Q: What does r2SCAN+U give for LiNi2FeO4 (space group Cmmm)?
A: The computed direct band gap is 2.37 eV.

Q: What does an optimally tuned hybrid with spin-orbit coupling give for LiBiOI2 (space group P4/nmm)?
A: The computed band-gap energy is 2.13 eV.